Computed values

Si0.5Y0.5O1.5N0.17/gallium nitride interface by dielectric-dependent PBE0 (remark: a learned potential made the glass) → calculated insulator gap 6.504 eV
Ti0.7Ta0.3O1.56N0.39/gallium antimonide interface by dielectric-dependent PBE0 (remark: a learned potential made the glass; this method failed its lab check) → calculated insulator gap 3.764 eV
Hf0.8Nb0.2O1.8N0.2/4H-SiC interface by dielectric-dependent PBE0 (remark: a learned potential made the glass) → calculated insulator gap 4.902 eV
B0.6Si0.4O1.7/monolayer molybdenum disulfide interface by dielectric-dependent PBE0 (remark: a learned potential made the glass; this method failed its lab check) → calculated insulator gap 10.489 eV
Hf2Ta2O9/gallium nitride interface by dielectric-dependent PBE0 (remark: a learned potential made the glass) → calculated insulator gap 5.876 eV
Hf0.6Si0.4O1.22N0.52/monolayer tungsten diselenide interface by dielectric-dependent PBE0 (remark: a learned potential made the glass; this method failed its lab check) → calculated insulator gap 5.155 eV
Mg0.9Ga0.1O1.05/gallium nitride interface by dielectric-dependent PBE0 (remark: a learned potential made the glass) → calculated insulator gap 5.497 eV
tantalum pentoxide/indium arsenide interface by dielectric-dependent PBE0 (remark: a learned potential made the glass; this method failed its lab check) → calculated insulator gap 5.679 eV
Mg0.8Ti0.2O0.87N0.22/gallium antimonide interface by dielectric-dependent PBE0 (remark: a learned potential made the glass; this method failed its lab check) → calculated insulator gap 4.821 eV
amorphous Mg0.6La0.4O1.2 on GaN by dielectric-dependent PBE0 (remark: a learned potential made the glass) → calculated insulator gap 5.392 eV
Ti0.9Sn0.1O2/3C-SiC interface by dielectric-dependent PBE0 (remark: a learned potential made the glass; this method failed its lab check) → calculated insulator gap 4.691 eV
amorphous Al0.6La0.4O1.5 on GaN by dielectric-dependent PBE0 (remark: a learned potential made the glass) → calculated insulator gap 6.324 eV
amorphous B0.6Sc0.4O1.5 on GaN by dielectric-dependent PBE0 (remark: a learned potential made the glass) → calculated insulator gap 7.757 eV
amorphous Si0.6Zn0.4O1.6 on 4H-SiC by dielectric-dependent PBE0 (remark: a learned potential made the glass) → calculated insulator gap 7.017 eV
AlO0.6N0.6/indium phosphide interface by dielectric-dependent PBE0 (remark: a learned potential made the glass; this method failed its lab check) → calculated insulator gap 4.698 eV
Mg0.6Al0.4O1.2/silicon interface by dielectric-dependent PBE0 (remark: a learned potential made the glass; this method failed its lab check) → calculated insulator gap 6.399 eV